{"compound": "alpha-Al2O3", "space_group": "R-3c", "system": "Fe on Al's site, charge 0, spin 5/2, about C3 symmetry, nucleus: Al with 6 O at 1.85 to 1.97 Å, 2.82 Å from the atom with the most spin, mean of 3 alike", "method": "r2SCAN on HSE06 geometries", "quadrupole coupling eQVzz/h of ²⁷Al [MHz]": 1.84, "net spin on the atom (in its Voronoi cell) [electrons]": 0.000}